| compound | system | method | remark | log10 γ (γ = reaction probability per collision) at 250 °C |
|---|---|---|---|---|
| NH$_2$/NH-terminated amorphous Si$_3$N$_4$ (4.3 NH$_2$/nm², 4.3 NH/nm²) | reaction N-H* + MoO2(acac)2 → N-MoO2(acac)* + Hacac (MoO2(acac)2 = bis(acetylacetonato)dioxomolybdenum) at a full inhibitor layer of acetylacetone (enol) (bound by Hacac + NH2* → C5H7O2* + NH3; 3.4 per nm²), 1.16 nm² supercell, gas pressure 10 Pa | transition-state theory on rev-vdW-DF2//r²SCAN+rVV10 | not checked against measurements; from a constrained structure, not a true saddle; its edge-sharing tetrahedra may be unusually reactive; one patch of a glass that a learned potential made; the slab has a lower form; with estimated vibrations | -43.7 |